N* on Rh(100); rev-vdW-DF2; total net Bader charge summed over the adsorbate atoms -0.78 e; work function change upon adsorption at one adsorbate per 1.16 nm² 0.05 eV; highest harmonic wavenumber of the adsorbate 361 cm^-1
SnF4 (bulk) in I4/mmm, etch reaction SnF4(s) + CO(g) → SnF4(CO)(g); r²SCAN+rVV10; overall energy of reaction per atom etched 1.78 eV
hydroxylated β-Ga2O3 substrate, (010) face, OH site density 5.8 nm^-2 (terminal) and 5.8 nm^-2 (bridging), reaction O-InCl2* + H2O → O-InCl(OH)* + HCl (co-reactant's ligand exchange; following O-H* + InCl3 → O-InCl2* + HCl; the grafted In is bonded to one O and two OH of the surface), 1.37 nm² simulation cell; r²SCAN+rVV10 (remark: not checked against measurements); adsorption energy before reaction, E(adsorbed) − E(separated) -0.91 eV; reaction energy after desorption of the gaseous product, relative to the separated reactants 0.38 eV; reaction energy to the adsorbed product state, referenced to the separated reactants, before desorption 0.01 eV; desorption energy E_des (gaseous product) 0.37 eV
otherwise hydrogen-terminated diamond(111), reaction SiH2(g) → SiH2* (addition to dangling bonds; the Si atom bridges the two sites) at two neighbouring top atoms (bare C and bare C), 0.88 nm² simulation cell; r²SCAN+rVV10 (remark: this method missed its lab check on barriers; a lower path may exist; a spin crossing wasn't calculated); activation barrier from the adsorbed state 0.09 eV; barrier for the reverse reaction 1.38 eV